Compound, Method, Volume [Å^3/atom]
ThCr2Si2-type BaPd2As2, SevenNet-l3i5 (machine-learned potential), 21.9